DFT results

amorphous indium zinc oxide with an atomic In:Zn ratio of 2:1, O atom (bonded to 3 In and 1 Zn; 3.75 Å from the defect) at interstitial H (charge -1; as a hydroxyl; nearest metals In at 2.4 Å, In at 2.7 Å, In at 2.7 Å, In at 2.8 Å and Zn at 2.8 Å) by r2SCAN (remark: such values missed their lab check; a learned potential made the glass; the structure isn't a minimum in HSE06; it may ionize in a larger cell; metals trap two of the electrons, and in HSE06 such forms are almost never as stable as charge +1) => ¹⁷O quadrupole coupling constant (C_Q) 1.58 MHz, EFG asymmetry parameter η 0.54
rock salt Zn0.67Mg0.33O with Sc on 12.5% of the cation sites and compensating vacancies on 6.25% of the cation sites, stress-free, one quasi-random Zn23Mg16Sc6O48 cell by PBEsol (remark: the same calculation in r2SCAN+rVV10 missed its lab check) => energy relative to the wurtzite phase -88.5 meV per formula unit
the gas-phase oxygen transfer Mo(EtCp)2 + N2O → MoO(EtCp)2 + N2 by ωB97X-D3(BJ) => Hirshfeld charge of Mo in the first reactant 0.36 e, length of the reacting N–O bond in the second reactant 1.18 angstrom, N–O Mayer bond order in the second reactant (reacting bond) 1.74, q(N) (Hirshfeld, reacting atom of reactant 2) 0.22 e
Hf-site Y near the a-HfO2/a-InGaZn4O7 interface, in a-HfO2 at 0.7 Å from interface 1, site with 5 bonds to O, EF set at the a-InGaZn4O7 valence-band edge, against hcp Y and hcp Hf phases by HSE06 (remark: one site in one model; a hybrid's energy for a metal is a doubtful reference; not checked against measurements) => ΔEf, charge state +1 0.28 eV, ΔEf, charge state 0 2.00 eV, ΔEf, charge state -1 3.59 eV